{"compound": "Ni2RhPd", "space_group": "P4/mmm", "method": "r2SCAN", "bulk modulus [GPa]": 212}
{"compound": "LaPd2CuGa2", "space_group": "Cmmm", "method": "r2SCAN", "bulk modulus [GPa]": 116}